DFT results

Within r2SCAN+rVV10, PbI₂ (Fd-3m) is found to have a mass per unit volume of 5.94 g/cm³, a decomposition energy (negative if stable) of -729 meV atom⁻¹ and a cohesive energy of 2.73 eV atom⁻¹. As measured, PbI2 (P-3m1) has a density of 6.2 g/cm³ (300 K) and a cohesive energy of 140.5 kcal/mol (298 K).
CuAlTe2 (I-42d) was studied in DFT-HSE06, where its calculated bandgap energy equals 2.26 eV. Experiment gives it a band gap of 2.06 eV (chalcopyrite, 300 K).
Within G0W0 from r2SCAN, AuInSe₂ (Pccm) (start: r²SCAN) is found to have a min. Eg^dir (G0W0, r2SCAN start) of 2.76 eV and a lowest direct bandgap relative to the fundamental bandgap (one-shot GW from r2SCAN) of 0.62 eV.
TiCoH₄ (Cmcm) was studied in DFT-r2SCAN, where its magnetic moment equals 0.00 μB per atom.